hydroxylated (0001) face of hexagonal-phase La2O3 in a rearranged configuration with OH, after adsorbing 6.7 molecules of HF per square nanometer, 1.20 nm² surface cell | r2SCAN+rVV10 (remark: a rebuilt layer, which a real surface needn't reach; from a provisional projection) | average ICOHP of the intact O–La back bonds before surface modification (lifted surface O bonded to 1 added H) -3.16 eV | ⟨ICOHP⟩ of intact O–La back bonds after modification (lifted surface O carrying 1 added H) -2.83 eV